crystal & theory & remark & result \\
\hline
molybdenum (110)/litharge-structured tin monoxide (001) stack & r2SCAN+rVV10 & this method failed a lab check: a work of adhesion's change between two substrates & W_sep 1.71 J m⁻²; effective work of adhesion min(W_sep, 2γ_metal) 1.71 J m⁻²; contact angle θ 119 degrees \\
trinickel diselenide (10-11)/barium nickelate (11-20) interface & r2SCAN+rVV10 & this method failed a lab check: work of separation & W_sep 0.975 J m⁻² \\
P41212 TeO2(100) on C2/c Y2SiO5(11-1) & r2SCAN+rVV10 & - & W_sep 1.10 J m⁻²; shortest interatomic distance across the interface 1.95 angstrom; interface dipole Δ 1.13 eV \\
ErSi on SiGe(001) & r2SCAN & - & interface energy per unit area 0.945 J m⁻² \\